formula	space group	case	theory	result
SrMg4Y3	P4/mmm	Li substituting for Mg, 1 in 16	PET-OMat-S (machine-learned potential)	substitution energy 0.41 eV
VRu2Ga	Fm-3m	Mn substituting for Ru, 1 in 16	TM	density of states within about 0.4 eV of the Fermi level 0.303 states/eV per atom